[r2SCAN] V3Mo3Ge2Si (P-62m), using the Ti3Mo3Ge2Si cell parameters: DOS within ~0.2 eV of EF = 0.502 states/eV per atom
[r²SCAN+SOC] YCo2P2 (I4/mmm): DOS within ~0.2 eV of EF = 0.311 states/eV per atom, largest local magnetic moment (spin contribution) = 0.833 Bohr magnetons, maximum absolute m_orb over all atomic sites = 0.030 Bohr magnetons
[PBEsol] Sr2RuGaN (P4/mmm): DOS within ~0.2 eV of EF = 0.414 states/eV per atom, shear modulus (VRH average) = 37.90 GPa, Hill-averaged Young's modulus = 97.00 GPa, elastic modulus C11 = 125.6 GPa, elastic modulus C12 = 7.71 GPa, elastic modulus C13 = 38.12 GPa
[MS-PBEl] Pd5AgSi (P4/mmm): DOS within ~0.2 eV of EF = 0.473 states/eV per atom
[PBEsol] ScRhH6 (R-3m): DOS within ~0.2 eV of EF = 0.049 states/eV per atom, shear modulus (VRH average) = 43.65 GPa, Hill-averaged Young's modulus = 113.3 GPa, elastic modulus C11 = 170.9 GPa, elastic modulus C12 = 56.20 GPa, elastic modulus C13 = 59.91 GPa
[r2SCAN] TaSi (I4_1/amd): DOS within ~0.2 eV of EF = 0.601 states/eV per atom, avg. Fermi velocity vF = 5.404 10⁵ m/s, isotropically averaged Drude plasma energy = 6.369 eV, ab-plane unscreened plasma frequency = 6.427 eV, intraband plasma frequency ωp (E ∥ c) = 6.251 eV, ⟨ρλ⟩ (orientational average) = 8.254 10⁻¹⁶ Ω m²
[r2SCAN] Ti2Rh (I4/mmm): DOS within ~0.2 eV of EF = 0.433 states/eV per atom, avg. Fermi velocity vF = 4.308 10⁵ m/s
[WC] ordered ScSe0.5Te0.5 (R-3m): DOS within ~0.2 eV of EF = 0.585 states/eV per atom, avg. Fermi velocity vF = 3.179 10⁵ m/s
[r2SCAN] Co2AgAl (P3m1), +1% uniaxial strain along [1-100]: DOS within ~0.2 eV of EF = 0.438 states/eV per atom, avg. Fermi velocity vF = 4.247 10⁵ m/s, spin polarisation near the Fermi level = -36.02 %, largest local magnetic moment (spin contribution) = 2.084 Bohr magnetons, strain energy per atom = 0.557 meV/atom, applied uniaxial stress (σ > 0 for tension) = 1.492 GPa
[rVV10] germanium(IV) selenide (R-3m): DOS within ~0.2 eV of EF = 0.571 states/eV per atom, avg. Fermi velocity vF = 4.167 10⁵ m/s
[PBEsol] TiTaSi2 (P2/m): DOS within ~0.2 eV of EF = 0.742 states/eV per atom, avg. Fermi velocity vF = 4.345 10⁵ m/s, shear modulus (VRH average) = 41.29 GPa, Hill-averaged Young's modulus = 114.4 GPa, Poisson's ratio (Hill) = 0.385, speed of sound (longitudinal, polycrystalline) = 5.311 km/s
[HSE06] In4SnSb (P4/mmm): DOS within ~0.2 eV of EF = 0.483 states/eV per atom
[LDA] Ca2AuCu (P4/mmm): DOS within ~0.2 eV of EF = 0.644 states/eV per atom, avg. Fermi velocity vF = 6.465 10⁵ m/s
[r²SCAN+SOC] In2BAlSb4 (Pm): DOS within ~0.2 eV of EF = 0.059 states/eV per atom
[HSE06] VMnIn (I4mm): DOS within ~0.2 eV of EF = 0.574 states/eV per atom, avg. Fermi velocity vF = 4.187 10⁵ m/s, shear modulus (VRH average) = 101.8 GPa, Hill-averaged Young's modulus = 254.4 GPa, elastic modulus C11 = 311.2 GPa, elastic modulus C12 = 115.8 GPa
[r2SCAN] SnGe2C5 (R3m): DOS within ~0.2 eV of EF = 0.071 states/eV per atom